First-principles data

* zirconium carbosulfide MAX phase, -3% (10-10) biaxial strain: AM05 DOS within ~0.2 eV of E<sub>F</sub> 0.180 states/eV per atom
* orthorhombic TiGeO<sub>4</sub> [No. 65], +1.5% [001] uniaxial strain: DFT (PBEsol) E<sub>strained</sub> − E<sub>unstrained</sub> 2.686 meV per atom, axial stress under uniaxial loading (tensile positive) 5.896 GPa